First-principles data

We ran r2SCAN on an O vacancy holding two H (charge +2) in amorphous In2O3 (remark: not checked against measurements; a learned potential made the glass; without the cell's charged background, about 0.2 eV higher per unit of positive charge; with the core hole its sign may differ) and found that its initial-state O 1s ⟨E_B(with defect) − E_B(without defect)⟩ over the same non-OH O atoms within 4 Å of the defect (average of 4 sites) is 0.13 eV, its lowest of 4 per-site averages of the initial-state O 1s XPS binding energy shift for non-hydroxyl oxygen within 4 Å of the defect, with respect to the same atoms in its absence is 0.06 eV and its initial-state O 1s ⟨E_B(with defect) − E_B(without defect)⟩ over the same non-OH O atoms within 4 Å of the defect (maximum of 4 sites) is 0.18 eV. We ran r2SCAN-D4//ωB97X-D3(BJ) on the gas-phase ion-pair formation e⁻ + Ru(allyl)I(CO)2 → Ru(allyl)(CO)2⁺ + I⁻ + e⁻ (remark: not checked against measurements) and found that its thermochemical threshold at 0 K is 6.58 eV. We ran r2SCAN+rVV10 on a top Hf atom (originally bonded to 6 O) carrying 4 CF3COO (the surface has 4 H on its O atoms) on uncovered monoclinic HfO2 (-111) (in-plane supercell area: 1.31 nm2) (remark: a state may be metastable) and found that its net Bader charge on the Hf atom is 2.79 e, its sum of the Bader charges of the ligands is -3.12 e, its distance the Hf atom is displaced outwards is 0.17 Å, its minimum bond length of the Hf atom to the surface is 2.11 Å and its CN of Hf to the surface (remaining bonds, excluding ligands) is 5. When a C atom (bonded to H and 2 C, and to Mo of the surface; C-C 1.43 to 1.46 Å, C-surface Mo 2.21 Å; one of 3 alike) of intact adsorbed benzene on adsorbate-free Mo(110) (surface coverage 0.89 nm⁻²) is calculated with RPBE ΔSCF on r2SCAN+rVV10 geometries (remark: not checked against measurements), the core-level C 1s binding-energy shift (relative to C bonded to H and 2 C in gaseous C6H6, after adding the adsorbate-free surface's work function) is -1.82 eV. When Al–Si co-doped polar o-phase ZrO2 (Pca2_1) with Al on 6.25% and Si on 3.12% of cation sites, compensated by vacancies on 1.56% of O sites (zero stress, one Zr29Al2SiO63 special quasirandom structure (SQS)) is calculated with HSE06 (remark: not checked against measurements; the polar phase is strongly distorted), the bulk modulus (Voigt–Reuss–Hill average) is 182 GPa and the G_VRH is 72 GPa. When the initial uptake of HfCl4 after the inhibitor acetic acid (100 Pa; a layer with a one-molecule gap in each cell wherever it stays) on Si(100)-(2×1):H with one H per dimer atom versus amorphous SiO2 with 4.1 OH nm⁻² (precursor partial pressure 10 Pa) is calculated with transition-state theory on rev-vdW-DF2//r2SCAN+rVV10 (no better than guessing on published processes) (remark: this method missed its lab check on sticking probabilities; first steps on ideal surfaces, not a film's selectivity; one patch of a glass that a learned potential made; the limits are for a further step that takes 1 s or no time; the slab has a lower form; this approach missed its lab check on selectivity; uptake on SiO2 may be too low), the lower bound on log10 of the ratio of the uptake rate on H-terminated Si to that on SiO2 at 150 °C is -18.4 and the upper-bound log10 relative uptake rate on H-passivated Si with respect to SiO2 at 150 °C is -12.1. When gaseous MoF2Cl (name: chlorodifluoromolybdenum) is calculated with B2GP-PLYP-D3(BJ)//ωB97X-D3(BJ) (remark: not checked against measurements), the vertical IE is 9.54 eV, the adiabatic IP is 9.18 eV, the VEA is 1.22 eV, the adiabatic electron affinity is 1.68 eV and the vertical detachment energy (VDE) of the anion is 2.65 eV. When dissociative electron ionisation of isolated RuF3(OH) (products: RuF3, OH⁺, 2 e⁻) is calculated with B2GP-PLYP-D3(BJ)//ωB97X-D3(BJ) (remark: not checked against measurements; a ground state's spin is unsure), the thermochemical threshold at 0 K is 15.68 eV. When an O atom (bonded to 2 In and 2 Zn; to 2 In and 1 Zn without the defect; 3.13 Å from the defect) at an O vacancy holding one H (charge +1; as H on metal; the missing O was bonded to 2 In and 2 Zn; nearest metals In at 1.9 Å, Zn at 1.9 Å, In at 2.4 Å, Zn at 2.4 Å and Zn at 3.7 Å) in amorphous InGaZnO_x (In/Ga/Zn molar ratio 2/1/3) is calculated with r2SCAN (remark: such values missed their lab check; a learned potential made the glass; the sign means little, as η is near 1), the ¹⁷O QCC (C_Q) is 3.23 MHz and the quadrupole asymmetry parameter η is 0.95. When a Ga atom (bonded to 4 O; 3.27 Å from the defect) at an O vacancy (charge +2; the missing O was bonded to 1 In, 1 Ga and 1 Zn; nearest metals Zn at 2.4 Å, In at 2.9 Å, Ga at 3.2 Å, Ga at 3.3 Å and Ga at 3.4 Å) in amorphous In-Ga-Zn oxide (In:Ga:Zn = 1:3:2) is calculated with LAK on r2SCAN geometries (remark: such values missed their lab check; a learned potential made the glass), the nuclear quadrupole coupling constant C_Q of ⁷¹Ga is 23.5 MHz. When wurtzite-structure GaN containing 4.17 at.% lithium and 8.33 at.% hafnium relative to total cations (zero pressure, one Ga42Hf4Li2N48 SQS, single-domain state) is calculated with HSE06 (remark: not checked against measurements), the piezoelectric stress constant e33 is 1.00 C/m2, the piezoelectric stress constant e31 is -0.43 C/m2, the piezoelectric stress constant e15 is -0.27 C/m2 and the effective piezoelectric stress coefficient e31,f of a clamped film is -0.74 C/m2. When perovskite CaZrO3 ((110) film at -2% biaxial strain, space group Pnma) is calculated with r2SCAN+rVV10 (remark: not checked against measurements), the fraction of O character at the top of the valence band is 0.96, the Zr contribution to the conduction band minimum is 0.87, the O contribution to the conduction band minimum is 0.08 and the Ca contribution to the conduction band minimum is 0.05. We ran RPBE on rescaled r2SCAN geometries on the V_Al–S complex in IrAl (No. 221) (S adjacent to 6 Ir and 2 Al) (remark: not checked against measurements; the real crystal is probably full of vacancies, unlike this ideal one; the small cell strains the interstitial, raising its energy) and found that its E_b of interstitial S to the vacancy (no ZPE, E_b > 0 for attraction) is 3.01 eV and its energy released when the vacancy captures an interstitial S atom (positive if exothermic, with r²SCAN zero-point correction) is 3.04 eV. We ran rev-vdW-DF2 on surface-bound CH3 on (210)-oriented HfSi (silicon termination, axial lengths b < c < a) and found that its d(C_ads–Si_surf), shortest is 2.04 Å, its d(C_ads–Hf_surf), shortest is 2.69 Å, its d(H_ads–Hf_surf), shortest is 2.25 Å and its longest C-H bond length in the adsorbate is 1.13 Å. When N at the Σ11 (113)[1-10] symmetric tilt grain boundary in fcc Ir (one solute atom per 0.86 nm²) is calculated with PBEsol (remark: only its sign in r2SCAN was checked against measurements), the Rice-Wang embrittlement energy per solute atom, signed negative for embrittlers and positive for cohesion enhancers, solute at its lowest-energy site on either fracture surface is -2.91 eV. When the gas-phase dissociative ionization e⁻ + BH2(iPr) → BH(iPr)⁺ (rearranged) + H + 2 e⁻ is calculated with PBE0-D3(BJ)//ωB97X-D3(BJ) (remark: not checked against measurements), the thermochemical threshold at 0 K is 10.88 eV. We ran ωB97M-V//r2SCAN+rVV10 on the reaction Al* + 3 F* + 2 H(Me2amd)(g) → Al vacancy + AlF(Me2amd)2(g) + 2 HF(g) (Me2amd = N,N'-dimethylacetamidinate) at a top Al atom (originally bonded to 5 F) on α-AlF3(01-12) (CN = 5 site) (in-plane supercell area: 1.92 nm2) (remark: r2SCAN+rVV10 missed its lab check on which materials etch) and found that its overall reaction energy per atom removed is 5.68 eV. We ran DD-r2SCAN on B on Si's site in beta-Si3N4 (P63/m) (in its lowest form at each charge) (remark: not checked against measurements) and found that its relaxation volume at charge -1, Fermi level at the top of the valence band is -6.8 Å^3, its ΔV_rel (q = -1, E_F = E_C) is -9.1 Å^3, its formation energy shift per percent of tensile biaxial (001) strain, q = -1, at E_F = E_V is 188 meV/%, its strain derivative of the defect formation energy for uniaxial stress along [100] (tensile strain positive), charge state -1, E_F at the VBM, minimum over defect orientations is 51 meV/% and its max. dE_f/dε over orientations (uniaxial stress ∥ [100], tensile ε > 0, q = -1, E_F = E_VBM) is 60 meV/%. We ran r2SCAN on L12 Al3Zr (Pm-3m) (r2SCAN structure) and found that its ⟨v_F⟩ is 9.19 ×10⁵ m/s. We ran HSE06 on r2SCAN+rVV10 geometries on an isolated slab with 6 metal-atom layers built from bulk P42/nmc HfO2 in the (110) orientation (indexed with a = 3.6 Å, b = 3.6 Å, c = 5.2 Å, slab cell relaxed in plane at fixed symmetry, per-area values normalized to the as-cut area, no adsorbates) (remark: not checked against measurements; keeps its phase only while its symmetry is held; the k-mesh can miss a band edge) and found that its mean electron affinity χ of the two faces, referenced to the bulk conduction band minimum is 2.91 eV. We ran RPBE-D3//r2SCAN+rVV10 on the GeCl4/anatase TiO2(101) adsorption system with a bare substrate (adsorbed without dissociation, 0.86/nm²) (remark: not checked against measurements; at best metastable, as a reacted form is lower in r2SCAN+rVV10) and found that its adsorbate binding energy E_b (more negative = stronger binding) is -0.56 eV. We ran HSE06 ΔSCF on r2SCAN+rVV10 geometries on a surface Al atom (bonded to 5 O, and to S of the adsorbate; 0.8 Å below the adsorbate-free surface's top heavy atom) beside the adsorbed product of the step OH* + EtSH → SEt* + H2O on hydroxylated α-Al2O3(0001) slab carrying 15.3 bridging OH groups per square nanometer of surface (surface coverage 0.73 nm⁻²) (remark: its lab check passed, but had no case like this; the product may have lower forms) and found that its E_B(Al 2p3/2) − E_B(substrate Al 2p3/2) is 0.22 eV. We ran ωB97M-V//r2SCAN+rVV10 on HF/H/Si0.5Ge0.5(100)-(2×1) with 1 ML H, i.e. one H per surface dimer atom (adsorbed without dissociation, 0.82/nm²) (remark: not checked against measurements; one random arrangement of the alloy) and found that its adsorbate binding energy E_b (more negative = stronger binding) is -0.21 eV. We ran r2SCAN-D4//ωB97X-D3(BJ) on dissociative electron attachment to gas-phase S2F10 yielding SF5⁻ + SF5 (parent molecule: disulfur decafluoride) (remark: not checked against measurements) and found that its thermochemical threshold at 0 K is -2.50 eV. We ran r2SCAN on Si-doped m-ZrO2 (P21/c, 6.25% of cation sites) with layer-by-layer dopant filling of adjacent cation planes normal to the polar phase's c axis (Zr30Si2O64 cell at its equilibrium lattice parameters) (remark: not checked against measurements; the monoclinic phase is strongly distorted) and found that its smallest of the three pseudocubic lattice parameters is 5.140 Å, its intermediate pseudo-cubic cell parameter is 5.158 Å and its largest pseudocubic lattice parameter is 5.391 Å. We ran PBEsol on the Σ3 (111)[1-10] symmetric tilt grain boundary in CsCl-type RuAl (remark: not checked against measurements) and found that its interfacial work of separation is 4.83 J m-2. When a nearest-neighbor Zn_{Si}–H_{i} pair in diamond cubic elemental silicon (No. 227) (total spin moment of 1 μB in the 0 charge state and 0 μB in the -1 charge state) is calculated with HISS (remark: such values missed their lab check), the energy released on relaxing charge state 0 from the equilibrium geometry of charge state -1 to its own is 0.16 eV, the Huang-Rhys parameter for charge state 0, from the relaxed geometry of charge state -1 is 6.7, the effective phonon energy ħΩ in charge state 0, along the 0/-1 configuration coordinate is 24 meV, the energy released on relaxing charge state -1 from the equilibrium geometry of charge state 0 to its own is 0.21 eV, the Huang-Rhys parameter for charge state -1, from the relaxed geometry of charge state 0 is 7.0 and the effective phonon energy ħΩ in charge state -1, along the 0/-1 configuration coordinate is 30 meV. When Ag in place of one Al atom in the top plane of the Al-terminated γ-TiAl(110) surface (indices of the four-atom cell) is calculated with BEEF-vdW on rescaled rev-vdW-DF2 geometries (remark: the same calculation in rev-vdW-DF2 missed its lab check on pure metals), the substitution energy of Ag for Al relative to bulk Ag and bulk Al is 0.36 eV and the impurity segregation energy, E(this site) − E(same site type 5.5 Å deep) is -0.75 eV. We ran ωB97M-V/SMD//B3LYP-D4 on the aqueous etching reaction in which HF acts with H3PO4 to split the Si–N bond of Si(OH)3-N(SiH3)2 (a model cluster for Si3N4) (microsolvated by 3 additional H2O, c(preassociated etchant) = 1 mol/L, associative path) (remark: this method missed its lab check; ωB97M-V's Si-N barriers are far below those from measured etch rates) and found that its gas-phase electronic contribution to the activation free energy at 25 °C is -74.9 kJ/mol, its continuum solvation term of the activation Gibbs energy ΔG‡ at 25 °C is 54.6 kJ/mol, its zero-point correction to the Gibbs free energy barrier at 25 °C is 16.0 kJ/mol, its thermal contribution to the activation enthalpy (excluding zero-point energy) at 25 °C is -5.2 kJ/mol and its −TΔS contribution to ΔG‡ at 25 °C is 67.6 kJ/mol. When the aqueous cleavage of the Si-Ge bond of Si(OSiH3)3-GeH3 (a cluster model of SiGe under its native oxide) by F⁻ (plus 3 explicit H2O, etchant conc. 1 M, proceeding associatively) is calculated with ωB97M-V/SMD//B3LYP-D4 (remark: this method missed its lab check; rough, as its top isn't a saddle; ωB97M-V's barriers for Ge and SiGe are far above those from measured etch rates), the gas-phase electronic contribution to the activation free energy at 25 °C is -34.1 kJ/mol, the continuum solvation term of the activation Gibbs energy ΔG‡ at 25 °C is 2.3 kJ/mol, the zero-point correction to the Gibbs free energy barrier at 25 °C is 13.0 kJ/mol, the thermal contribution to the activation enthalpy (excluding zero-point energy) at 25 °C is -1.7 kJ/mol and the −TΔS contribution to ΔG‡ at 25 °C is 63.2 kJ/mol. We ran transition-state theory on RPBE//r2SCAN+rVV10 on the etch step (*O)3Si(CH3) + HCl(g) → (*O)3SiCl + CH4(g) (HCl replacing CH3) on a-SiO2 with Si-CH3 species at an areal density of 4.1 nm⁻² (at the silicon atom originally bound to oxygen at 1.61, 1.64 and 1.66 Å and to carbon at 1.84 Å, with the 1.84 Å bond being cleaved, 1.45 nm² slab model) (remark: r2SCAN+rVV10 missed its lab check on barriers; may include the release of crowding strain; one patch of a glass that a learned potential made; one site of one small amorphous model) and found that its log10 of the elementary-step rate per free surface site in s⁻¹ from the gas at p = 1 Torr and T = 25 °C is -34.2, its log10 of the elementary-step rate per free surface site in s⁻¹ from the gas at p = 1 Torr and T = 250 °C is -18.4 and its log10 of the elementary-step rate per free surface site in s⁻¹ from the gas at p = 1 Torr and T = 600 °C is -9.9. When a shorted capacitor of wurtzite Ga0.67Sc0.33N (0001) between Ti-ended TiN(111) electrodes (8 cation planes thick, ordered alloy with zigzag chains of the rarer cation, rock-salt TiN strained to fit the film, single domain, planes counted from the interface that the polarization points away from) is calculated with r2SCAN+rVV10 (remark: not checked against measurements; an interface reacted), the layer-averaged cation Bader charge (cation layer 7) is 1.25 e and the layer-averaged cation Bader charge (cation layer 8) is 0.63 e.